Simulation summary

r2SCAN, with a whole hole gives ZnN$_{2}$O$_{2}$F$_{4}$ (No. 12) (element: N, hole: whole) a first inflection of the N K edge with a whole hole of 401.5 eV, a first peak of the N K edge with a whole hole of 401.8 eV, a cross-section at the first peak of the N K edge with a whole hole of 16.381 Mb and a tallest peak of the N K edge with a whole hole of 401.8 eV.